HSE06-D3(BJ)//r2SCAN+rVV10 predicts that the reaction O-H* + ZnEt2 → O-ZnEt* + C2H6 (first ligand exchange) on AlN(10$\bar{1}$0) with every surface Al capped by one OH and every surface N by one H (simulation box cross-sectional area: 0.93 nm2) has a post-reaction slab LUMO (vs. vacuum, any volatile product removed) of -1.78 eV.
HSE06-D3(BJ)//r2SCAN+rVV10 gives the reaction O-H* + O-BH2* → (O)2BH* + H2 (later ligand exchange; following O-H* + BH3 → O-BH2* + H2; the grafted B is bonded to one O and one OH of the surface) on amorphous SiO2 with 4.1 OH per nm² (1.45 nm² cell) (remark: one patch of a glass that a learned potential made) a post-reaction slab LUMO (vs. vacuum, any volatile product removed) of -1.56 eV.
HSE06-D3(BJ)//r2SCAN+rVV10 gives the etch step (*Ge)2(*GeH)Ge• + CH2F2(g) → (*Ge)2(*GeH)GeF + CH2F(g) (the dangling bond taking F from CH2F2) on Ge(100)-(2×1), with one H on each dimer atom (1.28 nm² cell) (remark: its k-points omit Γ, so the gap may be too wide) an E$_{LUMO}$ of the reacted slab (E$_{vac}$ = 0, any gas product removed) of -3.66 eV.
HSE06-D3(BJ)//r2SCAN+rVV10 gives the reaction N-H* + InMe3 → N-InMe2* + CH4 (first ligand exchange) on GaN(10$\bar{1}$0) with every surface Ga capped by one NH$_{2}$ and every surface N by one H (simulation box cross-sectional area: 0.99 nm2) a post-reaction slab LUMO (vs. vacuum, any volatile product removed) of -2.75 eV.
r2SCAN+rVV10 gives the etch step (*Si)(*SiH)2Si• + BCl3(g) → (*Si)(*SiH)2SiCl + BCl2(g) (the dangling bond taking Cl from BCl3) on (110)-oriented silicon in which every top surface atom carries one H atom (simulation box with 1.25 nm² in-plane area) (remark: its k-points omit Γ, so the gap may be too wide) an E$_{LUMO}$ of the reacted slab (E$_{vac}$ = 0, any gas product removed) of -3.39 eV.
HSE06-D3(BJ)//r2SCAN+rVV10 gives the reaction Al-N-H* + SiH2Cl2 → Al-N-SiH2Cl* + HCl (next cycle's ligand exchange; following N-H* + AlMe3 → N-AlMe2* + CH4 and then N-AlMe2* + NH3 → N-AlMe(NH2)* + CH4 and then N-AlMe(NH2)* + NH3 → N-Al(NH2)2* + CH4; the grafted Al is bonded to one N and two NH2 of the surface) on β-Si$_{3}$N$_{4}$(0001) surface with 6.0 NH$_{2}$/nm² and 6.0 NH/nm² (simulation box cross-sectional area: 1.50 nm2) a post-reaction slab LUMO (vs. vacuum, any volatile product removed) of -1.17 eV.
HSE06-D3(BJ)//r2SCAN+rVV10 gives the reaction OH* + tBuOH → OtBu* + H2O (surface group's replacement) on hydroxylated m-HfO$_{2}$($\bar{1}$11) with 2.3 terminal and 2.3 bridging OH per nm² (simulation box cross-sectional area: 1.31 nm2) a post-reaction slab LUMO (vs. vacuum, any volatile product removed) of -1.68 eV.
HSE06-D3(BJ)//r2SCAN+rVV10 predicts that the reaction O-H* + O-La(OH)2* → (O)2La(OH)* + H2O (condensation; following O-H* + LaCp3 → O-La(C5H5)2* + CpH and then O-La(C5H5)2* + H2O → O-La(C5H5)(OH)* + CpH and then O-La(C5H5)(OH)* + H2O → O-La(OH)2* + CpH; the grafted La is bonded to one O and two OH of the surface) on hydroxylated α-Al$_{2}$O$_{3}$(0001) surface bearing 15.3 bridging OH per nm² (simulation box cross-sectional area: 1.37 nm2) has a post-reaction slab LUMO (vs. vacuum, any volatile product removed) of -0.92 eV.